Calculated properties

According to r²SCAN with HSE06 band edges, TiSe on a β-Ga2O3(100) substrate (remark: this method failed its lab check) has an electron barrier of 0.13 eV and a hole barrier of 4.06 eV.
According to r²SCAN+rVV10 with HSE06 band edges, Ir(111) on GaPO4(01−12) (berlinite structure) has an electron barrier of 2.70 eV.
According to r²SCAN+rVV10 with HSE06 band edges, Cmc21 MoP2(021) on top of P42/m La2Pd2O5(111) (remark: this method failed a lab check: a barrier's change between two metals on one substrate) has an electron barrier of 0.94 eV and a hole barrier of 1.92 eV.
At the r²SCAN with HSE06 band edges level, TaSi2 on a Si(110) substrate, with interfacial In (remark: this method failed its lab check) shows an electron barrier of 0.49 eV and a hole barrier of 0.62 eV.
At the r²SCAN+rVV10 with HSE06 band edges level, P-6m2 TaN(10-10) on top of F-43m SiGe(110) (remark: this method failed a lab check: a barrier's change between two metals on one substrate) shows an electron barrier of 0.06 eV and a hole barrier of 0.95 eV.
At the r²SCAN+rVV10 with HSE06 band edges level, Fm-3m Pt(111) on top of Pmc21 AlInN2(010) [wurtzite (10-10)] (remark: this method failed a lab check: a barrier's change between two metals on one substrate) shows an electron barrier of 1.08 eV and a hole barrier of 1.43 eV.
According to r²SCAN with HSE06 band edges, NbS on a Si(001) substrate (remark: this method failed its lab check) has an electron barrier of 0.30 eV and a hole barrier of 0.82 eV.
According to r²SCAN+rVV10 with HSE06 band edges, Im-3m Mo(110) on top of P63/mmc WS2(0001) (remark: this method failed a lab check: a barrier's change between two metals on one substrate) has an electron barrier of 0.58 eV and a hole barrier of 0.92 eV.
According to r²SCAN with HSE06 band edges, Sc3CoC4 on a Si(111) substrate (remark: this method failed its lab check) has an electron barrier of 0.47 eV and a hole barrier of 0.65 eV.
According to r²SCAN with HSE06 band edges, ErPt2 on AlN(000-1) (remark: this method failed its lab check; 4f levels left out) has an electron barrier of 1.86 eV and a hole barrier of 3.75 eV.
At the HSE06 level, Al(001) contact on Ge(001) with interfacial Ge replaced by P (1.55×10¹⁴ cm⁻²) (remark: an idealized interface; the same calculation in r2SCAN failed its lab check) shows an electron barrier of 0.37 eV and a hole barrier of 0.38 eV.
At the r²SCAN+rVV10 with HSE06 band edges level, I4/mcm W5Si3(100) on top of Pcca BiGaO3(100) (remark: this method failed a lab check: a barrier's change between two metals on one substrate) shows an electron barrier of 0.51 eV and a hole barrier of 2.44 eV.